Calculated properties

Task: estimate the r²SCAN+rVV10 result for a substrate-free ZrO2 film with a thickness of 5 cation layers, cut parallel to the (111) plane of the polar Pca21 crystal (polar axis ∥ c, biaxial strain ε = +1.5%, 1 × (OH⁻ on the +P face, H⁺ on the −P face) added per 47 Å² surface cell) (remark: not checked against measurements).
Answer: bulk stress σxx at the same strain (x along the 7.28 Å in-plane cell edge, tension positive) 4.81 GPa, bulk in-plane stress normal to the 7.28 Å cell axis at the film's strain (negative if compressive) 5.09 GPa, magnitude of the in-plane shear component of the bulk stress tensor at the same strain (x along the 7.28 Å cell vector) 0.48 GPa, tensile (+) or compressive (−) surface stress along the cell's 7.28 Å axis 5.02 N/m, τ⊥ (surface stress normal to the 7.28 Å cell edge, tension positive) 2.56 N/m and abs. shear surface stress (along the 7.28 Å cell axis) 0.01 N/m